crystal	system	theory	remark	one-third of the trace of the ¹⁷O hyperfine tensor [MHz]	oxygen-17 principal hyperfine parameter A of smallest magnitude [MHz]	¹⁷O hyperfine coupling A_yy (intermediate-magnitude principal value) [MHz]	largest-magnitude ¹⁷O A-tensor principal component [MHz]
amorphous InGaZnO4 (cooled at 3 K/ps)	O atom (neighbours Ga at 1.80 Å (which has 3 O), Ga at 1.83 Å (4 O), Zn at 2.01 Å (4 O); 2.52 Å from the defect) at an O vacancy (charge +1; the missing O was bonded to 3 Ga; nearest metals Ga at 1.9 Å, Ga at 1.9 Å, Ga at 2.2 Å, Ga at 2.9 Å and Zn at 3.4 Å)	r2SCAN	not checked against measurements; a learned potential made the glass; this form is never the stable one in HSE06	-44.6	-31.1	-31.8	-70.9